Simulation summary

orthorhombic Li4CaB2O6 (Pnnm)
functional: DFT-HSE06
magnetization M: 0.00 μ_B/atom

W3O8 (Cmmm)
functional: DFT-r2SCAN
remark: the magnetic order is undecided
magnetization M: 0.10 μ_B/atom

ZrNiGa (P-62m)
functional: DFT-r2SCAN
magnetization M: 0.00 μ_B/atom

CuHgTe2 (I-42d)
functional: r2SCAN+rVV10
magnetization M: 0.00 μ_B/atom

orthorhombic barium manganese fluoride (Cmc21)
functional: r2SCAN+U
magnetization M: 0.00 μ_B/atom

Th2OsSn (P4/mmm)
functional: r2SCAN+rVV10
magnetization M: 0.00 μ_B/atom

cubic Ta8CN7 (Fm-3m)
functional: DFT-r2SCAN
magnetization M: 0.00 μ_B/atom

tetragonal scandium titanium phosphide (ScTiP) (P4/nmm)
functional: DFT-r2SCAN
remark: the magnetic order is undecided
magnetization M: 0.15 μ_B/atom

TmNiSn (Pnma)
functional: r2SCAN+rVV10
remark: 4f moments left out
magnetization M: 0.00 μ_B/atom

orthorhombic Tc2FeAl3 intermetallic (Pmmm)
functional: DFT-r2SCAN
magnetization M: 0.00 μ_B/atom

BeAl2S4 (I-42m)
functional: DFT-r2SCAN
magnetization M: 0.00 μ_B/atom

CuCrO2 (P63/mmc)
functional: DFT-r2SCAN
magnetization M: 0.00 μ_B/atom